First-principles data

r2SCAN meta-GGA gives Na₂CeBiS₄ [P2/m, #10] an average Bader volume of Na of 9.6 Å^3, an average Bader volume of Ce of 20.2 Å^3, an average Bader volume of Bi of 22.0 Å^3 and an average Bader volume of S of 33.4 Å^3.

r2SCAN meta-GGA predicts that Ca4Pd3Pt [P4/mmm] has an average Bader volume of Ca of 13.2 Å^3, an average Bader volume of Pd of 28.6 Å^3 and an average Bader volume of Pt of 31.6 Å^3.

r2SCAN+rVV10 predicts that C₄H₆Cl₂CuN₂O₂ [Pc, #7] has an average Bader volume of Cu of 11.1 Å^3, an average Bader volume of C of 8.4 Å^3, an average Bader volume of O of 15.9 Å^3, an average Bader volume of N of 12.3 Å^3, an average Bader volume of H of 3.6 Å^3 and an average Bader volume of Cl of 28.5 Å^3.

r2SCAN+U gives 15R-barium manganite an average Bader volume of Ba of 22.1 Å^3, an average Bader volume of Mn of 6.6 Å^3 and an average Bader volume of O of 12.5 Å^3.

r2SCAN meta-GGA predicts that TaNi9Sn2 [P4/mmm] has an average Bader volume of Ta of 12.4 Å^3, an average Bader volume of Ni of 11.8 Å^3 and an average Bader volume of Sn of 14.9 Å^3.

r2SCAN meta-GGA predicts that Ta₃Mo₃N₄ [P4mm, #99] has an average Bader volume of Ta of 11.5 Å^3, an average Bader volume of Mo of 14.1 Å^3 and an average Bader volume of N of 9.8 Å^3.

r2SCAN meta-GGA predicts that V6PtAl5 [Immm] has an average Bader volume of V of 13.1 Å^3, an average Bader volume of Pt of 27.1 Å^3 and an average Bader volume of Al of 13.6 Å^3.

r2SCAN meta-GGA predicts that Ca₂LaAg₂Al₇ [R3̄m, #166] has an average Bader volume of Ca of 14.4 Å^3, an average Bader volume of La of 23.2 Å^3, an average Bader volume of Ag of 24.0 Å^3 and an average Bader volume of Al of 20.8 Å^3.

r2SCAN+rVV10 predicts that Rb₃SmEr₂S₆ [C2/m, #12] has an average Bader volume of Rb of 27.0 Å^3, an average Bader volume of Sm of 17.8 Å^3, an average Bader volume of Er of 15.0 Å^3 and an average Bader volume of S of 32.4 Å^3.

r2SCAN meta-GGA gives BiU₂N₂ [I4/mmm, #139] an average Bader volume of Bi of 35.4 Å^3, an average Bader volume of U of 19.1 Å^3 and an average Bader volume of N of 12.0 Å^3.

r2SCAN meta-GGA predicts that HoCoC [P42/mmc] has an average Bader volume of Ho of 15.0 Å^3, an average Bader volume of Co of 16.5 Å^3 and an average Bader volume of C of 13.3 Å^3.

r2SCAN meta-GGA predicts that Hf₂MoZn [P4/mmm, #123] has an average Bader volume of Hf of 15.5 Å^3, an average Bader volume of Mo of 22.4 Å^3 and an average Bader volume of Zn of 18.3 Å^3.

r2SCAN meta-GGA predicts that RhSbP [P2₁/c, #14] has an average Bader volume of Rh of 16.6 Å^3, an average Bader volume of Sb of 21.5 Å^3 and an average Bader volume of P of 17.3 Å^3.

r2SCAN meta-GGA predicts that NiZn₂In [Cmcm, #63] has an average Bader volume of Ni of 14.1 Å^3, an average Bader volume of Zn of 14.6 Å^3 and an average Bader volume of In of 19.4 Å^3.

r2SCAN+rVV10 predicts that InSBr [P21/c] has an average Bader volume of In of 15.8 Å^3, an average Bader volume of S of 29.6 Å^3 and an average Bader volume of Br of 34.3 Å^3.

r2SCAN meta-GGA predicts that Ta₄Fe₄Si₇ [I4/mmm, #139] has an average Bader volume of Ta of 14.1 Å^3, an average Bader volume of Fe of 11.2 Å^3 and an average Bader volume of Si of 13.6 Å^3.

r2SCAN meta-GGA predicts that WRh2Pt [Amm2] has an average Bader volume of W of 12.9 Å^3, an average Bader volume of Rh of 14.3 Å^3 and an average Bader volume of Pt of 16.2 Å^3.

r2SCAN+rVV10 predicts that V7Te12 [C2/m] has an average Bader volume of V of 11.9 Å^3 and an average Bader volume of Te of 32.8 Å^3.

r2SCAN+U+rVV10 gives TiH2Br3 [P63/mmc] an average Bader volume of Ti of 9.9 Å^3, an average Bader volume of H of 10.6 Å^3 and an average Bader volume of Br of 37.6 Å^3.

r2SCAN+rVV10 predicts that Tb₆FeSb₂ [P6̄2m, #189] has an average Bader volume of Tb of 22.1 Å^3, an average Bader volume of Fe of 31.5 Å^3 and an average Bader volume of Sb of 39.2 Å^3.

r2SCAN meta-GGA predicts that silver niobate (AgNbO₃) [R3c, #161] has an average Bader volume of Ag of 16.6 Å^3, an average Bader volume of Nb of 9.0 Å^3 and an average Bader volume of O of 11.9 Å^3.

r2SCAN meta-GGA gives YbRu₂Ge₂ [I4/mmm, #139] an average Bader volume of Yb of 16.0 Å^3, an average Bader volume of Ru of 19.2 Å^3 and an average Bader volume of Ge of 17.1 Å^3.

r2SCAN meta-GGA gives Y₂Sc₃Si₄ [P2₁/c, #14] an average Bader volume of Y of 16.5 Å^3, an average Bader volume of Sc of 11.8 Å^3 and an average Bader volume of Si of 28.8 Å^3.

r2SCAN meta-GGA gives C36 HfFe₂ [P6₃/mmc, #194] an average Bader volume of Hf of 14.5 Å^3 and an average Bader volume of Fe of 14.6 Å^3.

r2SCAN meta-GGA gives UFe₃B₂ [P6/mmm, #191] an average Bader volume of U of 17.7 Å^3, an average Bader volume of Fe of 10.2 Å^3 and an average Bader volume of B of 8.5 Å^3.

r2SCAN meta-GGA predicts that La4RuPt [C2/c] has an average Bader volume of La of 30.8 Å^3, an average Bader volume of Ru of 33.2 Å^3 and an average Bader volume of Pt of 36.1 Å^3.

r2SCAN meta-GGA gives Rb₂SnO₂ [P1̄, #2] an average Bader volume of Rb of 27.6 Å^3, an average Bader volume of Sn of 32.0 Å^3 and an average Bader volume of O of 18.0 Å^3.

r2SCAN meta-GGA gives BaPtZnIn₂ [P4/nmm, #129] an average Bader volume of Ba of 26.9 Å^3, an average Bader volume of Pt of 29.6 Å^3, an average Bader volume of Zn of 21.5 Å^3 and an average Bader volume of In of 23.6 Å^3.

r2SCAN meta-GGA predicts that Dy₃Ni₆Si₂ [Im3̄m, #229] has an average Bader volume of Dy of 16.6 Å^3, an average Bader volume of Ni of 13.4 Å^3 and an average Bader volume of Si of 16.4 Å^3.

r2SCAN+rVV10 gives YPSe₃S [P1̄, #2] an average Bader volume of Y of 15.2 Å^3, an average Bader volume of P of 13.6 Å^3, an average Bader volume of Se of 33.8 Å^3 and an average Bader volume of S of 29.0 Å^3.

r2SCAN meta-GGA predicts that Y2Au3Ga2 [C2/m] has an average Bader volume of Y of 15.8 Å^3, an average Bader volume of Au of 24.3 Å^3 and an average Bader volume of Ga of 17.8 Å^3.

r2SCAN meta-GGA predicts that LuRuB₄ [Pbam, #55] has an average Bader volume of Lu of 12.0 Å^3, an average Bader volume of Ru of 13.8 Å^3 and an average Bader volume of B of 8.3 Å^3.